Calculated properties

PBEsol+DMFT gives a (100) film of Cr5Mn (about 13 Å thick ({100} on the underlying cubic axes)) a largest local d moment surviving at long times in the paramagnet of 2.042 μB, a maximum instantaneous local moment of a d shell of 2.888 μB and a ratio of the quasiparticle effective mass to the band mass of 2.423.